DFT-r2SCAN predicts that CaV4CoInSi (Pmm2, no. 25) has a formation energy per atom of -0.38 eV/atom. DFT-r2SCAN gives K4CuSb3 (P21, no. 4) a calculated bandgap of 0.98 eV.